Relaxed structures from a DFT study of interstitial H near the interface of orthorhombic HfO2(100) on amorphous Al2O3

They can include metastable forms and reference structures, such as a clean host or a free molecule. Learned potentials proposed many of the starting structures, and made any amorphous part.

A periodic cell (Al54HHf50O181, net moment 1 μB), relaxed in HSE06:
286
Lattice="11.2608 0 0 0.0512 11.2991 0 0 0 24.4026" pbc="T T T"
O 7.086 3.956 0.047
O 6.183 1.586 0.095
O 3.594 8.149 0.089
O 7.461 8.689 0.13
O 4.485 10.737 0.077
O 1.377 3.399 0.154
O 4.672 4.47 0.229
O 8.579 6.111 0.176
O 10.03 10.057 0.369
O 8.935 2.186 0.488
O 11.079 6.463 0.528
O 1.806 10.966 0.519
Hf 6.396 11.053 0.932
Hf 4.122 6.367 1.038
Hf 1.898 1.664 1.118
Hf 8.822 4.246 1.144
Hf 11.036 8.333 1.204
Hf 1.056 5.057 1.409
Hf 3.228 9.698 1.43
Hf 9.834 0.626 1.549
Hf 5.513 3.026 1.454
Hf 7.517 7.207 1.517
O 3.762 1.796 1.814
O 8.136 10.909 1.98
O 10.598 4.004 2.063
O 1.516 8.561 2.054
O 5.902 6.164 2.223
O 9.416 7.915 2.428
O 5.07 10.173 2.435
O 0.435 1.145 2.482
O 7.29 3.405 2.546
O 2.79 5.627 2.51
O 6.041 1.2 2.686
O 3.84 7.956 2.665
O 1.637 3.384 2.761
O 8.333 5.651 2.792
O 10.536 10.249 2.832
O 0.372 6.322 3.115
O 2.662 10.864 3.129
O 9.378 1.758 3.22
O 4.88 3.934 3.213
O 7.074 8.518 3.158
Hf 4.337 0.619 3.702
Hf 2.082 7.38 3.742
Hf 8.784 9.627 3.7
Hf 11.127 2.873 3.76
Hf 6.564 5.106 3.849
Hf 5.245 8.59 4.034
Hf 7.533 1.831 4.054
Hf 3.071 4.074 4.114
Hf 9.847 6.333 4.085
Hf 0.816 10.834 4.091
O 3.189 2.005 4.619
O 0.863 8.79 4.606
O 7.69 11.056 4.646
O 9.978 4.297 4.657
O 5.423 6.6 4.67
O 0.167 1.275 5.113
O 2.396 5.799 5.116
O 9.164 8.078 5.113
O 4.739 10.348 5.109
O 6.936 3.527 5.16
O 3.365 8.105 5.245
O 5.781 1.326 5.341
O 1.324 3.518 5.386
O 8.079 5.785 5.373
O 10.323 10.335 5.408
O 8.795 2.001 5.827
O 4.363 4.322 5.82
O 11.062 6.537 5.833
O 2.11 11.025 5.814
O 6.656 8.827 5.895
H 5.743 8.501 6.292
Hf 1.967 1.753 6.372
Hf 8.737 4.034 6.387
Hf 4.223 6.434 6.371
Hf 10.993 8.601 6.373
Hf 6.51 10.964 6.401
Hf 9.963 0.607 6.716
Hf 5.473 2.904 6.723
Hf 0.995 5.116 6.713
Hf 3.317 9.611 6.713
Hf 7.865 7.31 6.769
O 3.789 1.709 7.286
O 10.556 3.942 7.286
O 6.09 6.25 7.256
O 1.534 8.54 7.289
O 8.3 10.784 7.321
O 0.49 1.111 7.716
O 7.255 3.417 7.743
O 2.761 5.657 7.701
O 9.57 7.912 7.794
O 5.107 10.168 7.785
O 6.149 1.156 7.998
O 1.633 3.376 8.026
O 8.466 5.636 7.975
O 3.869 7.932 8.012
O 10.632 10.168 8.002
O 9.395 1.762 8.476
O 4.915 3.963 8.487
O 0.415 6.226 8.46
O 7.205 8.446 8.473
O 2.732 10.756 8.477
Hf 4.391 0.574 9.018
Hf 11.095 2.849 9.017
Hf 6.615 5.137 8.987
Hf 2.121 7.347 8.994
Hf 8.851 9.676 9.064
Hf 3.108 4.003 9.343
Hf 0.866 10.763 9.273
Hf 7.598 1.841 9.409
Hf 9.89 6.359 9.374
Hf 5.401 8.534 9.394
O 5.365 6.499 9.823
O 3.207 1.954 9.916
O 0.946 8.762 9.911
O 10.053 4.331 9.993
O 7.708 11.114 9.964
O 2.455 5.719 10.236
O 0.221 1.191 10.269
O 7.004 3.579 10.334
O 9.283 8.095 10.42
O 8.051 5.859 10.52
O 4.745 10.304 10.485
O 3.531 8.032 10.647
O 10.292 10.393 10.602
O 5.736 1.337 10.678
O 1.325 3.465 10.694
O 6.747 8.854 11.008
O 8.862 2.02 11.154
O 4.353 4.229 11.212
O 11.093 6.587 11.184
O 2.116 10.881 11.169
Hf 1.887 1.559 11.487
Hf 8.606 4.141 11.629
Hf 4.098 6.262 11.61
Hf 11.029 8.72 11.633
Hf 6.504 10.819 11.677
Hf 0.818 5.023 11.888
Hf 7.857 7.384 11.947
Hf 9.984 0.609 12.146
Hf 3.395 9.511 12.092
Hf 5.33 2.732 12.185
O 5.896 6.789 12.336
O 10.416 4.093 12.64
O 3.413 1.963 12.726
O 2.375 5.898 12.72
O 8.408 10.632 12.673
O 1.507 8.503 12.768
O 0.412 1.628 12.896
O 7.101 3.381 12.939
O 8.315 5.682 13.075
O 9.658 8.057 13.104
O 11.074 10.31 13.087
O 6.105 0.925 13.175
O 5.207 9.78 13.163
O 3.816 7.689 13.405
O 7.377 8.213 13.821
O 9.409 1.939 13.891
Al 10.941 2.953 13.924
O 1.375 3.858 13.875
Al 5.62 7.759 13.876
O 2.867 10.41 13.875
Al 2.114 7.138 14.024
O 4.416 3.772 14.112
Al 8.656 9.474 14.052
Al 2.893 2.879 14.155
Al 1.201 9.882 14.171
Al 7.907 2.711 14.335
O 0.327 6.342 14.436
Al 7.672 5.717 14.717
Al 10.155 7.33 14.712
Al 6.38 0.332 14.8
O 5.922 6.053 14.784
Al 4.207 9.916 14.98
Al 4.471 5.139 15.181
O 7.762 10.517 15.233
O 2.76 5.792 15.337
O 1.583 8.396 15.268
O 8.081 4.12 15.394
Al 0.979 4.939 15.378
O 10.007 9.022 15.374
O 6.973 1.81 15.467
O 2.335 2.109 15.531
O 5.253 8.492 15.468
O 10.783 3.841 15.565
O 0.776 10.946 15.609
O 8.906 6.574 15.711
O 5.054 11.289 15.776
Al 1.657 0.905 16.488
O 3.229 9.916 16.499
Al 9.352 3.97 16.637
Al 10.98 9.932 16.562
O 4.433 4.864 16.934
Al 2.21 8.616 16.925
Al 8.182 10.267 16.927
Al 6.098 8.114 16.974
Al 7.303 1.986 17.159
O 1.162 5.22 17.199
O 9.05 2.316 17.26
O 7.831 8.595 17.297
Al 2.916 5.646 17.45
O 6.631 6.434 17.411
O 9.78 10.858 17.423
Al 4.336 10.97 17.463
Al 8.533 6.858 17.635
O 7.269 0.297 17.727
O 0.47 1.385 17.731
O 3.092 7.364 17.745
O 2.792 0.656 17.833
O 0.725 9.149 17.79
O 6.426 3.208 17.889
Al 5.92 4.842 17.896
O 5.332 9.391 17.897
O 8.974 5.064 17.968
Al 10.07 1.19 18.199
O 10.289 7.147 18.233
Al 0.212 5.843 18.569
O 5.038 0.283 18.994
Al 1.64 1.1 19.146
O 3.098 5.34 19.273
Al 0.043 8.323 19.283
Al 6.873 0.111 19.442
O 1.212 6.989 19.463
Al 4.982 9.214 19.583
O 1.663 2.851 19.721
O 5.828 4.934 19.659
O 7.951 6.791 19.71
Al 3.048 7.231 19.731
O 10.148 2.117 19.753
O 10.809 4.74 19.769
O 4.972 7.474 19.845
O 3.207 9.187 19.815
Al 9.003 5.137 19.945
O 8.737 0.182 19.994
O 0.527 11.157 19.951
O 9.787 8.878 20.127
Al 3.038 3.884 20.22
O 6.772 1.629 20.347
O 4.428 2.835 20.307
O 8.083 3.701 20.303
Al 6.277 6.45 20.328
O 6.408 9.982 20.337
Al 4.428 1.086 20.423
Al 0.077 3.204 20.393
O 2.745 0.566 20.494
Al 6.244 3.377 20.457
Al 8.558 1.978 20.619
Al 10.211 10.563 20.642
Al 2.046 10.221 20.723
O 0.816 8.924 20.956
Al 8.862 7.68 21.13
O 9.276 5.985 21.563
O 3.02 7.157 21.775
O 4.982 0.31 21.943
O 2.502 4.293 21.912
O 7.71 8.695 22.038
O 0.206 2.763 22.101
O 6.387 6.246 22.064
Al 6.301 10.27 22.085
O 6.195 3.513 22.271
O 8.7 2.064 22.387
O 0.459 6.346 22.434
Al 0.267 8.1 22.393
O 2.761 10.079 22.399
O 10.255 10.55 22.392
O 5.27 8.874 22.527
Al 2.118 5.895 22.626
Al 3.572 8.533 22.77
Al 1.781 2.983 22.891
O 9.821 7.977 22.9
Al 3.63 0.154 23.086
Al 6.552 7.764 23.103
Al 10.012 6.001 23.29
O 2.721 1.611 23.388
Al 7.257 2.488 23.376
Al 10.139 2.48 23.406
Al 6.023 4.97 23.389
Al 8.804 9.566 23.387
O 7.399 10.849 23.376
O 9.991 4.229 23.774
O 0.807 8.922 23.818
Al 0.251 10.662 23.791
O 11.103 1.115 24.217
O 5.881 6.668 24.314
O 2.413 5.818 24.351

A periodic cell (Al54HHf50O181, charge -1), relaxed in HSE06:
286
Lattice="11.2608 0 0 0.0512 11.2991 0 0 0 24.4026" pbc="T T T"
O 7.096 3.963 0.039
O 6.183 1.602 0.084
O 3.608 8.157 0.115
O 7.502 8.666 0.105
O 4.496 10.741 0.088
O 1.384 3.408 0.152
O 4.683 4.486 0.227
O 8.597 6.1 0.168
O 10.056 10.047 0.38
O 8.95 2.189 0.49
O 11.096 6.473 0.524
O 1.826 10.969 0.514
Hf 6.398 11.086 0.951
Hf 1.906 1.671 1.123
Hf 8.832 4.247 1.15
Hf 4.138 6.377 1.055
Hf 11.065 8.331 1.233
Hf 1.074 5.075 1.414
Hf 5.531 3.043 1.456
Hf 7.527 7.202 1.506
Hf 3.252 9.712 1.465
Hf 9.847 0.631 1.555
O 3.773 1.821 1.804
O 8.149 10.912 1.958
O 10.611 4.047 2.066
O 1.539 8.594 2.097
O 5.901 6.177 2.229
O 9.425 7.917 2.408
O 0.441 1.156 2.477
O 7.302 3.42 2.543
O 2.803 5.647 2.507
O 5.092 10.197 2.453
O 6.054 1.221 2.675
O 3.86 7.984 2.718
O 1.639 3.398 2.751
O 8.331 5.662 2.781
O 10.55 10.247 2.858
O 0.404 6.391 3.118
O 7.088 8.528 3.106
O 2.667 10.907 3.12
O 9.385 1.777 3.206
O 4.892 3.946 3.207
Hf 4.345 0.654 3.712
Hf 8.778 9.628 3.691
Hf 11.126 2.901 3.769
Hf 2.132 7.414 3.781
Hf 6.57 5.129 3.862
Hf 7.547 1.854 4.072
Hf 3.083 4.07 4.1
Hf 9.849 6.352 4.081
Hf 5.317 8.63 4.096
Hf 0.829 10.868 4.111
O 3.185 2.036 4.61
O 9.951 4.314 4.633
O 7.723 11.082 4.624
O 5.419 6.602 4.705
O 0.984 8.816 4.71
O 0.164 1.305 5.091
O 2.458 5.809 5.093
O 9.177 8.108 5.08
O 4.698 10.388 5.097
O 6.931 3.547 5.16
O 5.795 1.317 5.33
O 1.318 3.578 5.375
O 8.061 5.827 5.36
O 3.531 8.144 5.364
O 10.37 10.331 5.434
O 8.804 2.037 5.817
O 4.358 4.299 5.82
O 11.009 6.543 5.814
O 6.59 8.837 5.804
O 2.14 11.117 5.788
Hf 1.946 1.827 6.39
Hf 8.742 4.083 6.394
Hf 4.168 6.367 6.397
Hf 10.977 8.604 6.401
Hf 6.487 10.88 6.364
Hf 9.925 0.61 6.72
Hf 5.49 2.884 6.73
Hf 1.032 5.202 6.742
Hf 7.728 7.398 6.714
Hf 3.259 9.738 6.749
H 1.757 7.031 6.914
O 6.029 6.242 7.248
O 3.792 1.73 7.273
O 10.55 3.982 7.283
O 8.254 10.769 7.299
O 1.412 9.055 7.51
O 0.461 1.097 7.658
O 7.273 3.418 7.738
O 2.91 5.444 7.809
O 9.516 7.918 7.762
O 5.065 10.177 7.784
O 3.841 7.944 7.938
O 6.162 1.153 7.988
O 1.615 3.344 8.026
O 8.406 5.66 7.965
O 10.503 10.209 8.042
O 9.378 1.761 8.462
O 4.955 3.883 8.527
O 0.375 6.172 8.51
O 7.149 8.46 8.457
O 2.773 10.882 8.511
Hf 2.069 7.297 8.855
Hf 4.422 0.622 9.023
Hf 11.085 2.832 8.998
Hf 6.595 5.13 8.984
Hf 8.796 9.669 9.074
Hf 0.881 10.626 9.192
Hf 7.593 1.855 9.398
Hf 3.112 4.005 9.359
Hf 9.819 6.347 9.356
Hf 5.348 8.543 9.389
O 5.339 6.501 9.805
O 3.231 1.965 9.94
O 0.941 8.673 9.944
O 10.011 4.313 9.976
O 7.701 11.13 9.971
O 0.237 1.141 10.197
O 2.416 5.748 10.242
O 7.007 3.582 10.335
O 9.25 8.085 10.411
O 8.023 5.856 10.523
O 4.74 10.33 10.493
O 3.553 8.056 10.636
O 10.29 10.356 10.619
O 5.748 1.351 10.686
O 1.301 3.454 10.672
O 6.733 8.86 10.991
O 8.868 2.014 11.151
O 4.344 4.252 11.221
O 11.017 6.56 11.211
O 2.089 10.833 11.166
Hf 1.862 1.52 11.43
Hf 8.605 4.133 11.623
Hf 4.066 6.284 11.596
Hf 11.017 8.691 11.635
Hf 6.494 10.823 11.673
Hf 0.809 5.027 11.857
Hf 7.834 7.382 11.942
Hf 9.985 0.579 12.111
Hf 3.383 9.512 12.083
Hf 5.305 2.736 12.182
O 5.877 6.797 12.328
O 10.415 4.09 12.631
O 3.385 1.954 12.699
O 2.355 5.891 12.727
O 8.391 10.627 12.671
O 1.491 8.493 12.782
O 0.397 1.619 12.857
O 7.086 3.372 12.936
O 8.301 5.679 13.073
O 9.638 8.052 13.116
O 11.05 10.295 13.108
O 6.084 0.921 13.177
O 5.2 9.772 13.177
O 3.799 7.683 13.407
O 7.363 8.208 13.825
O 9.404 1.935 13.893
Al 10.931 2.941 13.902
O 1.363 3.842 13.882
Al 5.604 7.76 13.87
O 2.856 10.404 13.88
Al 2.098 7.133 14.025
Al 8.652 9.469 14.044
Al 2.872 2.853 14.132
O 4.397 3.748 14.111
Al 1.191 9.873 14.166
Al 7.898 2.702 14.326
O 0.315 6.341 14.456
Al 7.655 5.71 14.708
Al 10.137 7.319 14.715
Al 6.375 0.322 14.794
O 5.905 6.042 14.778
Al 4.202 9.911 14.973
Al 4.458 5.121 15.171
O 7.761 10.51 15.234
O 2.752 5.782 15.345
O 1.577 8.391 15.277
O 8.061 4.113 15.392
Al 0.968 4.926 15.372
O 9.992 9.007 15.393
O 6.97 1.799 15.466
O 2.344 2.078 15.519
O 5.241 8.481 15.471
O 10.77 3.836 15.559
O 0.771 10.933 15.614
O 8.888 6.56 15.715
O 5.057 11.277 15.781
Al 1.664 0.885 16.484
O 3.227 9.912 16.501
Al 9.341 3.972 16.624
Al 10.978 9.916 16.564
O 4.431 4.851 16.929
Al 2.21 8.611 16.925
Al 8.187 10.259 16.924
Al 6.094 8.109 16.971
Al 7.301 1.978 17.156
O 1.158 5.204 17.2
O 9.048 2.316 17.252
O 7.827 8.591 17.302
Al 2.912 5.639 17.436
O 6.623 6.43 17.413
O 9.784 10.854 17.428
Al 4.339 10.962 17.462
Al 8.528 6.85 17.634
O 7.279 0.291 17.735
O 0.48 1.382 17.727
O 3.088 7.356 17.746
O 2.795 0.647 17.835
O 0.726 9.142 17.797
O 6.424 3.2 17.892
Al 5.916 4.834 17.89
O 5.33 9.383 17.901
O 8.965 5.056 17.967
Al 10.078 1.196 18.176
O 10.289 7.136 18.235
Al 0.213 5.833 18.567
O 5.042 0.284 18.99
Al 1.645 1.09 19.146
O 3.098 5.332 19.268
Al 0.047 8.314 19.286
Al 6.874 0.103 19.447
O 1.211 6.977 19.467
Al 4.979 9.206 19.587
O 10.145 2.098 19.744
O 1.663 2.841 19.721
O 5.832 4.931 19.655
O 7.954 6.787 19.707
Al 3.049 7.222 19.728
O 10.807 4.724 19.761
O 4.971 7.466 19.846
O 3.204 9.178 19.813
Al 9.003 5.13 19.941
O 8.723 0.166 20.028
O 0.532 11.15 19.956
O 9.793 8.876 20.122
Al 3.036 3.878 20.218
O 4.427 2.831 20.306
O 8.086 3.691 20.299
Al 6.282 6.447 20.325
O 6.394 9.979 20.344
Al 4.434 1.08 20.427
O 6.767 1.625 20.35
Al 0.073 3.188 20.388
O 2.751 0.557 20.492
Al 6.245 3.374 20.452
Al 8.556 1.965 20.621
Al 10.214 10.558 20.649
Al 2.05 10.213 20.729
O 0.823 8.915 20.96
Al 8.874 7.677 21.132
O 9.283 5.977 21.557
O 3.028 7.158 21.786
O 2.504 4.29 21.91
O 4.983 0.308 21.951
O 7.716 8.698 22.024
O 0.208 2.753 22.096
O 6.394 6.248 22.061
Al 6.306 10.268 22.095
O 6.195 3.521 22.264
O 8.702 2.066 22.387
O 0.468 6.338 22.433
Al 0.279 8.094 22.402
O 2.77 10.074 22.402
O 10.27 10.544 22.4
O 5.277 8.871 22.539
Al 2.127 5.891 22.631
Al 3.579 8.53 22.793
Al 1.78 2.982 22.892
O 9.829 7.972 22.881
Al 3.631 0.151 23.1
Al 6.57 7.765 23.099
Al 10.021 5.995 23.289
O 2.726 1.614 23.382
Al 7.257 2.499 23.369
Al 10.144 2.477 23.409
Al 6.028 4.978 23.39
Al 8.816 9.561 23.395
O 7.405 10.845 23.384
O 10.003 4.224 23.77
O 0.822 8.911 23.828
Al 0.269 10.655 23.803
O 11.113 1.112 24.216
O 5.897 6.673 24.314
O 2.429 5.827 24.352

A periodic cell (Al54HHf50O181, charge -1), relaxed in HSE06:
286
Lattice="11.2608 0 0 0.0512 11.2991 0 0 0 24.4026" pbc="T T T"
O 6.172 1.594 0.099
O 7.08 3.96 0.053
O 3.594 8.15 0.1
O 7.489 8.657 0.092
O 4.477 10.735 0.072
O 1.38 3.4 0.162
O 4.668 4.474 0.232
O 8.588 6.09 0.157
O 10.035 10.045 0.369
O 8.915 2.182 0.472
O 11.084 6.462 0.517
O 1.803 10.965 0.512
Hf 6.378 11.072 0.947
Hf 1.898 1.66 1.13
Hf 8.815 4.239 1.149
Hf 4.123 6.371 1.052
Hf 11.046 8.326 1.216
Hf 1.058 5.064 1.417
Hf 3.232 9.704 1.449
Hf 5.507 3.031 1.471
Hf 7.52 7.191 1.492
Hf 9.822 0.628 1.552
O 3.76 1.815 1.801
O 8.129 10.912 1.953
O 10.595 4.021 2.059
O 1.519 8.578 2.073
O 5.905 6.158 2.213
O 9.419 7.903 2.402
O 5.077 10.174 2.422
O 0.419 1.152 2.479
O 2.787 5.631 2.511
O 7.286 3.403 2.558
O 6.032 1.204 2.702
O 3.834 7.963 2.687
O 1.618 3.388 2.769
O 8.337 5.651 2.777
O 10.526 10.246 2.841
O 0.382 6.373 3.114
O 7.084 8.523 3.068
O 2.651 10.896 3.115
O 9.359 1.765 3.209
O 4.873 3.937 3.222
Hf 4.346 0.608 3.742
Hf 8.762 9.619 3.688
Hf 11.096 2.895 3.766
Hf 2.102 7.404 3.767
Hf 6.574 5.108 3.85
Hf 5.309 8.593 4.049
Hf 7.518 1.81 4.108
Hf 3.063 4.067 4.11
Hf 9.832 6.371 4.085
Hf 0.803 10.862 4.092
O 3.186 2.012 4.621
O 7.708 11.044 4.641
O 9.967 4.342 4.655
O 5.374 6.545 4.659
O 0.949 8.824 4.662
O 4.684 10.318 5.041
O 0.172 1.312 5.1
O 2.39 5.816 5.112
O 9.208 8.117 5.077
O 6.904 3.533 5.179
O 3.522 8.083 5.33
O 5.802 1.249 5.399
O 1.309 3.55 5.383
O 8.04 5.856 5.362
O 10.37 10.364 5.425
O 6.594 8.752 5.721
O 8.836 2.062 5.797
O 4.292 4.264 5.849
O 11.053 6.561 5.829
O 2.086 11.084 5.811
Hf 1.959 1.809 6.386
Hf 8.715 4.089 6.384
Hf 4.171 6.332 6.361
Hf 10.939 8.61 6.388
Hf 6.532 10.73 6.459
Hf 9.982 0.674 6.701
Hf 0.948 5.132 6.726
Hf 3.208 9.658 6.689
Hf 5.471 2.84 6.752
Hf 7.661 7.374 6.817
O 6.011 6.183 7.202
O 3.752 1.734 7.31
O 10.557 3.942 7.28
O 1.513 8.522 7.292
O 8.369 10.941 7.292
O 4.889 10.298 7.633
O 0.493 1.136 7.729
O 7.247 3.405 7.75
O 2.722 5.669 7.701
O 9.416 7.961 7.787
O 8.502 5.575 7.918
O 1.625 3.402 8.035
O 3.925 7.931 7.954
O 10.632 10.16 8.001
O 6.123 1.135 8.058
O 7.016 9.08 8.149
O 0.378 6.287 8.45
O 9.4 1.8 8.491
O 4.907 3.955 8.488
O 2.652 10.75 8.489
H 7.125 7.125 8.943
Hf 4.36 0.532 9.009
Hf 11.094 2.861 9.031
Hf 6.633 5.179 8.988
Hf 2.147 7.361 8.98
Hf 8.827 9.744 9.026
Hf 9.841 6.372 9.342
Hf 0.83 10.77 9.292
Hf 7.578 1.865 9.389
Hf 3.121 3.986 9.359
Hf 5.492 8.356 9.367
O 5.185 6.357 9.828
O 3.189 1.943 9.922
O 0.953 8.763 9.92
O 10.087 4.352 10.013
O 7.746 11.168 10.001
O 2.395 5.705 10.235
O 0.2 1.194 10.297
O 6.982 3.586 10.346
O 9.26 8.114 10.38
O 4.777 10.236 10.428
O 8.084 5.813 10.562
O 3.516 8.004 10.63
O 10.285 10.395 10.605
O 5.707 1.313 10.696
O 1.317 3.444 10.705
O 6.81 8.822 10.914
O 8.866 2.041 11.165
O 11.047 6.602 11.18
O 2.13 10.883 11.177
O 4.293 4.192 11.252
Hf 1.886 1.559 11.498
Hf 8.605 4.115 11.645
Hf 4.051 6.229 11.623
Hf 11.015 8.713 11.614
Hf 6.495 10.8 11.636
Hf 0.778 5.029 11.841
Hf 7.873 7.362 11.941
Hf 9.978 0.61 12.13
Hf 3.393 9.49 12.051
Hf 5.32 2.704 12.181
O 5.882 6.812 12.289
O 10.413 4.096 12.657
O 2.314 5.891 12.72
O 8.4 10.626 12.662
O 3.407 1.941 12.751
O 1.494 8.498 12.761
O 0.403 1.619 12.908
O 7.082 3.367 12.952
O 8.303 5.671 13.096
O 9.651 8.049 13.101
O 5.207 9.726 13.114
O 11.062 10.303 13.085
O 6.094 0.886 13.164
O 3.797 7.655 13.4
Al 5.608 7.77 13.838
O 7.37 8.213 13.8
O 9.401 1.943 13.902
Al 10.938 2.948 13.929
O 1.368 3.842 13.903
O 2.875 10.387 13.857
Al 2.088 7.134 14.018
Al 8.652 9.473 14.031
O 4.401 3.771 14.126
Al 1.201 9.878 14.147
Al 2.886 2.87 14.168
Al 7.898 2.709 14.342
O 0.307 6.343 14.464
Al 7.652 5.708 14.726
Al 10.131 7.321 14.711
Al 6.379 0.317 14.789
O 5.907 6.057 14.765
Al 4.194 9.902 14.971
Al 4.457 5.146 15.176
O 7.758 10.504 15.225
O 2.747 5.795 15.344
O 1.575 8.398 15.262
O 8.06 4.112 15.413
Al 0.965 4.932 15.379
O 5.25 8.488 15.45
O 9.99 9.013 15.374
O 6.963 1.796 15.463
O 2.351 2.091 15.55
O 10.768 3.835 15.578
O 0.775 10.938 15.598
O 8.883 6.571 15.719
O 5.051 11.271 15.764
Al 1.646 0.893 16.489
O 3.224 9.906 16.494
Al 10.977 9.922 16.545
Al 9.341 3.956 16.646
O 4.427 4.865 16.931
Al 2.202 8.608 16.916
Al 8.183 10.253 16.915
Al 6.089 8.108 16.959
Al 7.293 1.973 17.154
O 1.157 5.208 17.204
O 9.039 2.302 17.274
O 7.82 8.588 17.297
Al 2.908 5.643 17.442
O 6.62 6.426 17.406
O 9.777 10.845 17.413
Al 4.33 10.961 17.454
Al 8.524 6.85 17.634
O 7.263 0.281 17.716
O 0.457 1.371 17.734
O 3.084 7.361 17.744
O 2.78 0.635 17.835
O 0.719 9.143 17.782
O 6.414 3.197 17.88
Al 5.912 4.832 17.892
O 5.323 9.38 17.892
O 8.964 5.056 17.973
Al 10.056 1.168 18.215
O 10.284 7.138 18.23
Al 0.209 5.838 18.567
O 5.034 0.289 18.98
Al 1.632 1.092 19.145
O 3.094 5.335 19.272
Al 0.038 8.318 19.275
Al 6.866 0.108 19.43
O 1.207 6.985 19.461
Al 4.979 9.203 19.58
O 1.664 2.846 19.717
O 5.827 4.923 19.656
O 7.948 6.785 19.704
Al 3.044 7.225 19.73
O 10.152 2.118 19.758
O 10.808 4.735 19.766
O 4.969 7.463 19.842
O 3.204 9.179 19.813
Al 9.001 5.131 19.941
O 8.749 0.185 19.963
O 0.523 11.15 19.95
O 9.782 8.876 20.115
Al 3.036 3.88 20.221
O 6.774 1.621 20.341
O 4.426 2.829 20.311
O 8.079 3.696 20.3
Al 6.277 6.441 20.324
O 6.397 9.985 20.332
Al 4.421 1.078 20.418
Al 0.08 3.202 20.395
O 2.74 0.558 20.489
Al 6.242 3.37 20.467
Al 8.559 1.977 20.615
Al 10.21 10.555 20.641
Al 2.044 10.213 20.723
O 0.81 8.919 20.952
Al 8.866 7.675 21.129
O 9.276 5.976 21.555
O 3.017 7.157 21.779
O 4.974 0.305 21.939
O 2.502 4.29 21.913
O 7.704 8.693 22.014
O 0.211 2.76 22.101
O 6.386 6.236 22.058
Al 6.295 10.266 22.086
O 6.2 3.505 22.277
O 8.699 2.057 22.38
O 0.461 6.336 22.427
Al 0.268 8.091 22.392
O 2.759 10.073 22.395
O 10.248 10.548 22.39
O 5.267 8.866 22.522
Al 2.12 5.892 22.632
Al 3.57 8.531 22.783
Al 1.78 2.985 22.901
O 9.819 7.972 22.874
Al 3.622 0.151 23.087
Al 6.556 7.757 23.09
Al 10.014 5.987 23.286
O 2.716 1.609 23.382
Al 7.27 2.485 23.396
Al 10.138 2.473 23.401
Al 6.016 4.965 23.394
Al 8.8 9.558 23.387
O 7.39 10.841 23.376
O 9.993 4.216 23.77
O 0.806 8.914 23.815
Al 0.248 10.657 23.798
O 11.091 1.111 24.216
O 5.877 6.667 24.305
O 2.414 5.82 24.353
